Calculated properties

According to SOGGA, a (100)-oriented Na2TlPS4 surface (I-42m) (film 3.5 angstroms in thickness) has a conduction band minimum below the vacuum level of 3.5 eV.

At the vdW-DF-C09 level, L12 TiIr3 shows an electronic density of states near the Fermi level (within about 0.2 eV) of 0.687 states/eV per atom and an average band velocity magnitude at EF of 4.839 10⁵ m/s.

At the hybrid DFT (HSE06) level, GaIn2N3 (Imm2) (remark: doubtful: a label or description may not fit the structure that was computed) shows an a-axis length of 5.910 Å and a unit-cell edge length c of 3.397 Å.

According to DD-RSH-CAM, In substituting for B in Mg3BN3 (P63/mmc) (1 in 8) has a theoretical largest spacing between adjacent energy levels near the Fermi level of 3.369 eV and a theoretical energy gap between occupied and unoccupied states of 3.369 eV.